Simulation summary

PBE run on LuFeSi₂ (space group Pnma, no. 62) finished: maximum local spin moment = 0.000 μ_B